Computed values

crystal  space group  system  theory  remark  result
Fe2CoMn2Ni  P4mm  -  DFT (r2SCAN)  -  density of states within about 0.2 eV of the Fermi level 0.606 states/eV per atom; spin polarisation near the Fermi level -50.87 %; largest spin moment on one atom 3.636 μB
AuZn$_{2}$Ge  P6$_{3}$/mmc  -  DFT-PBEsol  without LO-TO splitting  highest zone-center phonon frequency 200 cm-1
tetragonal PbTiO3  P4mm  +2% biaxial strain in the (100) plane  DFT-PBEsol  -  calculated smallest direct gap 2.505 eV
CaCdVO4  Cm  -  hybrid DFT (HSE06)  -  mean electron effective mass 2.23 m_e
TiSi$_{2}$C$_{3}$  P3m1  [0001] axis strained uniaxially by -3%  DFT (r2SCAN)  -  energy relative to the unstrained cell 13.48 meV/atom; uniaxial stress, positive in tension -12.69 GPa
CrAs2  C2/m  +4.5% uniaxial strain along [001], other dimensions held  PET-OMat-S (machine-learned potential)  -  lowest optical phonon at the zone centre (negative if imaginary) 105.1 cm⁻¹
CaCuTeF  P4/nmm  -1.5% biaxial strain parallel to (001)  hybrid DFT (HSE06)  -  strain normal to the (001) plane 1.608 %
Si$_{5}$CGe$_{4}$  I-4m2  shear strain of +2.4% between the [110] and [001] directions  GFN1-xTB (tight binding)  -  energy relative to the unstrained cell 1.939 meV/atom; shear stress 1.285 GPa
Zr$_{3}$PtAl$_{3}$Si$_{2}$  P-62m  -  DFT-PBEsol  without LO-TO splitting  highest zone-center phonon frequency 364 cm-1
Ca$_{3}$S$_{2}$Se  P-3m1  -  MS-B86bl  -  calculated band gap 2.70 eV
Li$_{3}$TaSe$_{2}$Te$_{2}$  Cmm2  -  DFT (r2SCAN)  doubtful  mean electron effective mass 1.41 m_e
GeS$_{2}$  I-42d  +3% biaxial strain parallel to (001)  HISS  -  lowest optical phonon at the zone centre (negative if imaginary) 100.2 cm⁻¹
ScLiS$_{2}$  P3m1  -  DFT-PBEsol  -  volume 19.0 Å³/atom
wurtzite BP  P6$_{3}$mc  biaxially strained by +1.5% in the (10-10) plane, cell otherwise fixed  DFT (r2SCAN)  -  mean distance to the nearest neighbour 1.965 Å; shortest distance from B to its first shell of neighbours 1.965 Å; longest distance from B to its first shell of neighbours 2.008 Å
Zn$_{2}$GaPN$_{4}$  I-4  -  optPBE-vdW  -  lowest optical phonon at the zone centre (negative if imaginary) 167.4 cm⁻¹
BeAg2GeS4  I-4, #82  [110], [001] shear strain component = +1.12%  PET-MAD-S 1.6 (machine-learned potential)  -  energy relative to the unstrained cell 0.195 meV/atom; shear stress 0.289 GPa